With rev-vdW-DF2, we obtain for the reaction Al(C2H5)3Cl* + NiCl* → Al(C2H5)2Cl* + Ni(C2H5)Cl* on Al-terminated Ni2Al3(10-11) a Al-C distance in the transition state (breaking bond) of 3.05 Å, a C-Ni distance in the transition state (forming bond) of 2.13 Å, a magnitude of the transition state's imaginary frequency (rigid slab) of 65 cm-1, a net Bader charge on the adsorbate in the transition state of -3.07 e and a zero-point correction to the forward barrier of -0.05 eV.

With rev-vdW-DF2, we obtain for the reaction AlH(CH3)2* → AlH(CH3)* + CH3* on Al-terminated RuAl(100) precovered with 1.9 dmbd per nm² (1.61 nm² cell, dmbd: 2,3-dimethylbutadiene) a Al-C distance in the transition state (breaking bond) of 3.64 Å, a magnitude of the transition state's imaginary frequency (rigid slab) of 249 cm-1, a net Bader charge on the adsorbate in the transition state of -0.36 e and a zero-point correction to the forward barrier of -0.06 eV.